compound, case, theory, remark, electronic energy of reaction [eV], "free energy change of the reaction at 200 °C, 1 bar of each gas [eV]", "free energy change of the reaction at 300 °C, 1 bar of each gas [eV]", "free energy change of the reaction at 400 °C, 1 bar of each gas [eV]"
the reaction MoO2(acac)2(g) + 1/2 CH3OH(g) → Mo(s) + 4 CH3CHO(g) + 5/2 CO(g), acac: acetylacetonate, optB88-vdW//rev-vdW-DF2, "this method missed its lab check, putting depositions too far uphill", 6.32, 1.84, 1.01, 0.18
the reaction RhH(PF3)4(g) + 1/3 CH3CH2I(g) → Rh(s) + 4 PF3(g) + 1/6 I2(g) + 2/3 CH4(g), -, r2SCAN+rVV10//rev-vdW-DF2, "this method missed its lab check, putting depositions too far uphill", 2.34, -0.42, -0.95, -1.47
the reaction 20 Mo(s) + Mo((CH3)3CN)2Cl2(g) → MoCl2(s) + 8 Mo2C(s) + 2 Mo2N(s) + 9 H2(g), -, rev-vdW-DF2, "this method missed its lab check, putting depositions too far uphill", -3.67, -10.05, -10.92, -11.83
the reaction TaF5(g) + 5 Al(CH3)3(g) → Ta(s) + 5 Al(CH3)2F(g) + 5 CH3(g), -, optB88-vdW//rev-vdW-DF2, "this method missed its lab check, putting depositions too far uphill", 7.00, 3.82, 3.24, 2.66
"formation of solid MoSi2 from MoI4(g) and 6 SiH3Cl(g) with release of SiI4(g), 3 SiCl2(g) and 9 H2(g)", -, RPBE//rev-vdW-DF2, "this method missed its lab check, putting depositions too far uphill", 1.26, -2.21, -2.85, -3.49
the reaction Ti(N(CH3)2)3Cp(g) + 15/4 [AlH(CH3)2]2(g) → TiAl(s) + 13/2 Al(CH3)3(g) + 3 HCN(g) + 7/2 CH4(g), -, optB88-vdW//rev-vdW-DF2, "this method missed its lab check, putting depositions too far uphill", 5.06, -1.91, -3.30, -4.67
the reaction Ru(C2H5)Cp(CO)2(g) + 5 NH3(g) → Ru(s) + C2H4(g) + 5 HCN(g) + 2 CO(g) + 8 H2(g), -, RPBE//rev-vdW-DF2, "this method missed its lab check, putting depositions too far uphill", 11.76, 3.18, 1.81, 0.43
the reaction 4 Ru(tmm)(CO)3(g) + 95/3 Al(CH3)3(g) + 16/3 H2(g) → Ru4Al13(s) + 56/3 AlH(CH3)2(g) + 8 C2H2(g) + 12 CO(g) + 173/3 CH3(g), tmm: trimethylenemethane, optB88-vdW//rev-vdW-DF2, "this method missed its lab check, putting depositions too far uphill", 129.63, 84.44, 76.53, 68.70
the reaction Pt(CH3)2(cod)(g) + 2 SiH2Cl2(g) → PtSi(s) + CH2CHCCH(g) + SiCl2(g) + 2 C2H2(g) + 3 H2(g) + 2 CH3(g) + 2 HCl(g), "cod: 1,5-cyclooctadiene", RPBE//rev-vdW-DF2, "this method missed its lab check, putting depositions too far uphill", 11.16, 4.18, 2.95, 1.70
the reaction 5/2 [AlCl3]2(g) + TiF4(g) + 13/2 H2(g) → Al3Ti(s) + 2 AlClF2(g) + 13 HCl(g), -, rev-vdW-DF2, "this method missed its lab check, putting depositions too far uphill", 15.28, 11.56, 10.80, 10.05
TiSi2(s) formation via TiI4(g) + 2 SiH4(g) → TiSi2(s) + 2 H2(g) + 4 HI(g), -, optB88-vdW//rev-vdW-DF2, "this method missed its lab check, putting depositions too far uphill", 3.05, 1.21, 0.87, 0.52
reaction NiCp2(g) + 2 SiH4(g) → NiSi2(s) + 2 CpH(g) + 3 H2(g), -, rev-vdW-DF2, "this method missed its lab check, putting depositions too far uphill", -2.35, -3.37, -3.58, -3.80